DFT results

According to binary-encounter-Bethe (BEB) theory on Hartree-Fock orbitals with an ωB97M-V threshold, gaseous OsCl3 (name: osmium trichloride) (remark: not checked against measurements; Hartree-Fock's electronic state may differ from DFT's) has a total electron ionization (EI) cross-section maximum of 13.4 Å² and an electron impact energy at maximum σ_ion of 74 eV.
At the binary-encounter-Bethe (BEB) theory on Hartree-Fock orbitals with an ωB97M-V threshold level, gaseous BH3(NCMe) (name: (acetonitrile)trihydridoboron) (remark: not checked against measurements) shows a total electron ionization (EI) cross-section maximum of 9.23 Å² and an electron impact energy at maximum σ_ion of 72 eV.